DFT results

DFT-PBEsol predicts that RuCuAl4 [I422, #97] has a density of states within about 0.4 eV of the Fermi level of 0.491 states/eV per atom.

DFT-PBE predicts that a neutral O vacancy (site 2 of 2) in ScRuFe2O6 [R3] (40-atom cell) (remark: doubtful: the average over energy may be far from the value at the Fermi level itself, and can even change the other way) has a density of states within about 0.4 eV of the Fermi level of 0.523 states/eV per atom and a spin polarisation near the Fermi level of -22.40 %.